## LaTeF in P4/nmm
r2SCAN, with faces that a learned potential relaxed and DFT didn't results
5 nm particle formation energy from slabs optimized with a machine learning potential rather than DFT: -2.899 eV/atom

## NbO2Br in Pnma
r2SCAN+rVV10 results
total magnetic moment per atom: 0.0 Bohr magnetons per atom

## Rb3NaW2O8 in P-3m1
r2SCAN results
stabilization energy due to electron self-trapping: 1.21 eV
self-trapped electron level depth: 2.80 eV
depth of the small electron polaron state localised on tungsten: 2.80 eV

## AgGeSb2Te5 in P3m1
r2SCAN+D4 results
cell volume per atom: 29 Å3/atom

## 400 °C-annealed GaSb with a GaAs content of 30% and zinc doping of 10^20.3 cm⁻³ (growth conditions: 500 °C, anion share 0.6, 10^−1 bar hydrogen)
VASP (PBEsol) results
log10 p (cm^-3): 20.30
acceptor ionization energy: 0.0137 eV
log₁₀ of the solute saturation concentration in cm⁻³: 20.57
dopant supersaturation: -0.168 eV

## (111) surface of gold
RPBE with the computational hydrogen electrode results
ORR overpotential: 0.782 V

## RbBeAs in P63/mmc, (0001) surface
r2SCAN+rVV10 results
E_surf: 0.6 J m-2

## Ca2PCl in C2/c
r2SCAN+rVV10 results
E_form: -2.0 eV/atom

## PbThF8 in P-1
r2SCAN results
crystal density: 6.90 g/cm^3
energy above the lowest-energy combination of other phases: 24 meV atom⁻¹
E_coh per atom: 4.82 eV/atom

## RbNbO3 in P4mm, (001) surface plane
r2SCAN+rVV10 results
remark: may be polar
E_surf: 1.4 J m-2

## Ga-doped Si (3×10¹³ cm⁻³) under +0.3% strain
VASP (PBEsol) results
remark: the next with an even envelope
energy separation to the next level: 20.0 meV

## h-BN with C substituting for B at (0,0) and N at (1,1), O for N at (2,0), and Be for B at (2,1)
ΔSCF with r2SCAN results
triplet excitation energy: 1.16 eV

## BaSrHgF6 in P3m1
r2SCAN results
cell volume per atom: 17 Å3/atom

## Se impurity in Al16Ga28B4N48 strained by −1%
VASP (PBEsol, Makov-Payne) results
depth of the (+/−) level: -0.352 eV
vertical (optical) ionisation energy: 0.666 eV

## zeolitic SiO2 (IZA code LAU) under 3 bar at 216 K
PBE-D3(BJ) results
E_rel (referenced to the quartz form): 11.5 kJ/mol per T

## Np3Sn5Si2 in Cmmm
r2SCAN results
total magnetic moment per atom: 0.0 Bohr magnetons per atom

## CsPd3Te2 in P-3m1
r2SCAN+rVV10 results
E_form: -0.5 eV/atom

## BeSnI4 in Cm
r2SCAN with spin-orbit coupling results
electronic band gap E_g at the r²SCAN+SOC level: 2.06 eV

## BaTa2V2O11 in R-3m
r2SCAN results
E_form: -3.0 eV/atom

## KVTeO5 in P2_1/c, no spin
r2SCAN results
E_form: -2.0 eV/atom

## CaTaSbO6 in P312
r2SCAN results
E_form: -2.6 eV/atom

## CH3/Br-functionalized Si(111) (CH3:Br = 2:1, ε = −2%)
PBEsol results
grafting energy E_graft: -0.0334 eV per site

## Cs2CuHS2 in P2_1/m
r2SCAN+rVV10 results
E_form: -0.9 eV/atom

## ZrTaS4 in P2/m
r2SCAN+rVV10 results
total magnetic moment per atom: 0.0 Bohr magnetons per atom